First-principles data

With DD-PBE0 on HSE06 geometries, we obtain for N(i) in wurtzite gallium(III) nitride (P6_3mc, hexagonal) (charge +2, spin 1/2, about C1 symmetry, nucleus: Ga with 4 N at 1.88 to 2.05 Å, 2.7 Å from the atom with the most spin) a ⁶⁹Ga quadrupole coupling constant of 69.7 MHz and a ∫(ρ↑ − ρ↓) dV over the atom's Voronoi cell of 0.032 electrons.
Calculations on the N(O)-Va(Ga) complex in monoclinic gallium(III) oxide (charge -1, spin 1/2, on the Ga site with 4 O at a mean 1.84 Å and the O site with 3 Ga at a mean 1.87 Å, about C1 symmetry, nucleus: Ga with 5 O at 1.92 to 2.01 Å and 1 N at 2.12 Å, part of the defect, 2.12 Å from the atom with the most spin) with PBEsol on HSE06 geometries (remark: this charge is never the stable one) yield a ⁶⁹Ga quadrupole coupling constant of -20.3 MHz and a ∫(ρ↑ − ρ↓) dV over the atom's Voronoi cell of -0.002 electrons.